DFT results

D024 TiPd3 (space group P63/mmc) by DFT-HSE06 => theoretical energy band gap 0.00 eV
(110)-oriented Hf2Zr3C2N3 surface (space group I4/mmm), 9.2 Å slab by HSE12s (remark: doubtful: it includes the strain energy of another functional's geometry) => surface energy γ 1.64 J m⁻²
CsCu4Se3 (cesium copper selenide) (space group P4/mmm), neutral Se vacancy defect (8-fold site), 32 atoms per supercell, pure elements as reference by DFT-r2SCAN => ΔEf 1.52 eV
LaPd2Al3 intermetallic (space group P6/mmm) by DFT-r2SCAN => mean density of states in a window of roughly ±0.4 eV centred on EF 0.457 states/eV per atom
Mg5Y (space group R32), (10-10) surface, 6.4 Å film by vdW-DF-C09 => theoretical energy band gap 0.00 eV
(10-10)-oriented Sr6SiSn2 surface (space group P-62m), 22.4 Å slab by DFT (LDA) => E_vac − EF 1.09 eV
kesterite-type Cu2ZnGeS4, P dopant on a Zn site, 1 of 5 replaced by r²SCAN+rVV10 => theoretical maximum gap around the Fermi energy 0.469 eV, theoretical E_gap (HOMO-LUMO) 0.469 eV; vs measured: undoped Cu2ZnGeS4 (kesterite, I-4): band gap = 1.85 eV (direct)
SrNi2Ge (space group R-3m) by DFT-HSE06 => mean density of states in a window of roughly ±0.2 eV centred on EF 0.453 states/eV per atom, mean magnitude of the group velocity on the Fermi surface 6.626 10⁵ m/s
YPd2Al intermetallic (space group P63/mmc), Cd dopant on an Al site, 1 of 8 replaced by MACE-MPA-0 (machine-learned potential) => substitution energy E_sub 0.95 eV
RbMgIrCl6 (space group P312), neutral H interstitial, 27-atom cell, from the pure elements by r²SCAN+rVV10 => ΔEf 1.19 eV
Ru4Pt3 intermetallic (space group I4/mmm), (110) surface plane, 7.6 Å slab by DFT-r2SCAN => surface energy γ 2.83 J m⁻²
Mn5Fe2Ni3 intermetallic (space group Cmmm) by DFT-PBEsol => mean density of states in a window of roughly ±0.2 eV centred on EF 1.021 states/eV per atom, spin polarisation of the electronic states near the Fermi level 21.34 %, arithmetic mean of the Voigt and Reuss shear moduli 81.74 GPa, Young's modulus (Voigt–Reuss–Hill average) 214.8 GPa, largest local magnetic moment (spin contribution) 3.365 μB, VRH Poisson's ratio 0.314
SrPb4Se5 (strontium lead selenide) (space group Immm) by PET-OMAD-S (machine-learned potential) => enthalpy of formation -0.84 eV atom⁻¹
Mg2Pt6B (magnesium platinum boride) (space group Fm-3m) by DFT (LDA) => mean density of states in a window of roughly ±0.4 eV centred on EF 0.511 states/eV per atom
In2Si2O7 (space group C2/m), W substituting for In, 1 in 6 by DFT (LDA) (remark: doubtful: it includes the strain energy of another functional's geometry) => substitution energy E_sub 2.52 eV
CaAg2Zn2 (space group I4/mmm), In substituting for Ag, 1 in 10 by DFT-PBEsol => substitution energy E_sub -0.17 eV
Cs2RuCl6 (cesium ruthenium chloride) (space group Fm-3m) by PBEsol+DMFT => theoretical energy band gap 0.52 eV
CaAs2 (calcium arsenide) (space group Pnma), Si dopant on an As site (7-fold site), 1 of 16 replaced by DFT (LDA) (remark: doubtful) => cell spin magnetic moment 0.186 μB, largest local magnetic moment (spin contribution) 0.016 μB
Ir3Rh intermetallic (space group Pm-3m), (111) surface plane, 17.6 Å slab by MS1 => E_vac − EF 5.49 eV
Y3GaN (yttrium gallium nitride) (space group Cmcm), neutral N vacancy defect, calculated in a cell of 30 atoms by DFT-PBEsol => mean density of states in a window of roughly ±0.4 eV centred on EF 0.786 states/eV per atom
MgRh2NiC (magnesium rhodium nickel carbide) (space group P4/mmm), Ag dopant on a Rh site, 1 of 12 replaced by PET-OMat-S (machine-learned potential) => substitution energy E_sub 1.51 eV
Ta2Nb intermetallic (space group P-3m1), (10-10) surface plane, 8.0 Å slab by DFT-r2SCAN => mean density of states in a window of roughly ±0.2 eV centred on EF 1.442 states/eV per atom
SrY2O4 (strontium yttrium oxide) (space group Fd-3m) by LDA (VWN) => conduction-band effective mass 0.43 m_0
Ca2GeS4 (space group Fddd) by DFT-r2SCAN => conduction-band effective mass 0.61 m_0